DFT results

HfTi4Mo3Si8 in Pmm2, C substituting for Si (site 2 of 4), 1 in 16 | PBEsol | density of states N(E) averaged over approximately E_F ± 0.4 eV: 0.600 states/eV per atom
Cu5Zn6 in Immm, neutral Zn-site vacancy (VZn) (11-fold site), supercell size: 33 atoms, chemical potential limit: Cu-rich | PET-OMat-S (machine-learned potential) | E_f: 1.06 eV
InAl2PSb2 in Imm2 | GW (G0W0 from HSE06) | theoretical E_gap: 1.77 eV
Au6Sn3Bi in Cmc2_1, (010) surface plane, film thickness 10.8 Å | r2SCAN | surface energy σ: 0.57 J m-2